## In2RuO6 in P2/c
r²SCAN results
energy of formation: -1.35 eV per atom

## Al2N in P3m1
r²SCAN results
density: 2.90 g/cm³
energy above competing phases: 126 meV/atom
cohesive energy: 4.95 eV/atom
states at Fermi level: 0.19 per eV per atom